| Crystal | Symmetry | System | Method | Remark | Result |
|---|---|---|---|---|---|
| AlCuSTe | Cc | - | GW (G0W0@r2SCAN) | - | calculated least direct gap 2.66 eV; calculated band gap with spin-orbit coupling 2.63 eV; calculated least direct gap with spin-orbit coupling 2.63 eV |
| Ca-Pt-Ag compound Ca₆PtAg₅ | Cmmm | - | DFT (r2SCAN) | - | field gradient Vzz (Pt) 1.94 ×10²¹ V/m²; field gradient's asymmetry (Pt) 0.36 |
| ordered Mg₀.₅Zn₀.₅Te | Pmn2₁ | - | r2SCAN+rVV10 | - | rms displacement at 298 K (Mg, a) 0.138 Å; rms displacement at 298 K (Mg, b) 0.133 Å; rms displacement at 298 K (Mg, c) 0.139 Å; rms displacement at 298 K (Zn, a) 0.132 Å; rms displacement at 298 K (Zn, b) 0.132 Å; rms displacement at 298 K (Zn, c) 0.134 Å |
| MoMnAs₂ (molybdenum manganese arsenide) | Pmn2₁ | - | r2SCAN with spin–orbit coupling | - | orbital moments (spins along a, Mn) 0.035 μB; orbital moments (spins along c, Mn) 0.033 μB |
| Pt-Co-Ga compound Pt₂CoGa | P4/mmm | - | r2SCAN with spin–orbit coupling | - | orbital moments (spins along a, Co) 0.054 μB |
| Y₃ZnSi₂ (yttrium zinc silicide) | Pnma | - | DFT (r2SCAN) | - | field gradient Vzz (Zn) 1.28 ×10²¹ V/m²; field gradient's asymmetry (Zn) 0.23; quadrupole coupling size (Zn) 3.78 MHz; highest NQR line (Zn) 1.12 MHz |
| Sr8Cu3In4N5 | Immm | holes | r2SCAN with spin–orbit coupling | The undoped crystal's own electrons and holes change the coefficient by 10 μV/K or more up to 10²⁰ per cm³ at 300 K, up to 10²¹ at 600 K and up to 10²¹ at 900 K, and the second set's often at heavier doping and lower temperature too. Those values, of which some even have their sign reversed, hang on the overlap, and on giving electrons and holes the same relaxation time. r2SCAN can close a real gap | highest power factor over relaxation time (300 K) 5.0 ×10¹⁰ W/(m K² s); highest power factor over relaxation time (600 K) 5.8 ×10¹⁰ W/(m K² s); highest power factor over relaxation time (900 K) 5.7 ×10¹⁰ W/(m K² s) |
| Sm-Mg-Rh compound Sm₄MgRh | F-43m | - | DFT (r2SCAN) | - | formation energy -0.4 eV/atom |
| Mg₄MnSeTe₄ | I-4 | - | r2SCAN+rVV10 | - | rms displacement along one axis at 0 K (Mg) 0.063 Å; rms displacement along one axis at 0 K (Mn) 0.053 Å; rms displacement along one axis at 0 K (Te) 0.044 Å; rms displacement along one axis at 0 K (Se) 0.048 Å |
| Sc-Rh-Ag-Au compound Sc₄RhAgAu₂ | R-3m | 197Au Mössbauer effect | DFT (r2SCAN) | - | quadrupole splitting (Au) 0.02 mm/s |
| α-GeTe | R3m | - | revTPSS | - | elastic constant C33 43.7 GPa; elastic constant C44 39.8 GPa; elastic constant C66 39.8 GPa |
| Mn2Pd2Au3 | C2/m | - | r2SCAN with spin–orbit coupling | - | magnetic anisotropy constant 0.060 MJ/m³; magnetic anisotropy energy 0.021 meV per magnetic atom |